DFT results

compound  system  method  remark  log10 of the uptake rate on W(110) over that on SiO2 (150 °C)
bare W(110) as against amorphous SiO₂ with 4.1 × 10¹⁴ OH/cm²  initial uptake of tricarbonyl(trimethylenemethane)ruthenium after the inhibitor aniline (100 Pa; a layer with a one-molecule gap in each cell wherever it stays), precursor pressure at the surface 10 Pa  transition-state theory on optB88-vdW//r2SCAN+rVV10 (no better than guessing on published processes)  r2SCAN+rVV10 missed its lab check on sticking probabilities; first steps on ideal surfaces, not a film's selectivity; one patch of a glass that a learned potential made; the reference surface relaxed to a lower form; the slab has a lower form; this approach missed its lab check on selectivity; uptake on W(110) may be too high  4.6